Task: estimate the r2SCAN molecular dynamics result for the recoil ejection of SiCl3 from the surface of clean Si(100)-p(2×2) (buckled dimers) + 6.8 HCl/nm² (SiCl3 with 1 Si-Si bond to the surface given 4.343 eV of translational energy straight out along the normal, its Si starting 1.03 Å under the highest atom, single run in a 1.18 nm² cell at 0 K).
Answer: maximum restoring force on SiCl3 2.14 eV/Å, SiCl3 height relative to its initial position at maximum force 1.48 Å, angle of departure from the surface normal as the recoiling SiCl3 comes clear 25 deg, lateral kinetic energy of SiCl3 as it clears the surface 0.02 eV, KE_rot + KE_vib of SiCl3 as it clears the surface 0.10 eV and slab KE as the SiCl3 fragment clears the surface 0.98 eV